Computed values

At the RPBE ΔSCF on r2SCAN+rVV10 geometries level, a Ga atom (in C4H10Ga; bonded to 2 C, and to N and Ti of the surface) of the adsorbed product of the step GaEt3 → GaEt2* + Et* on TiN(100) (clean surface) (surface concentration Γ = 0.86 nm⁻²) (remark: not checked against measurements; the product may have lower forms) shows a ΔBE Ga 2p3/2 + φ (ref. Ga bonded to 3 C in gaseous GaEt3, φ of the adsorbate-free surface) of -3.76 eV.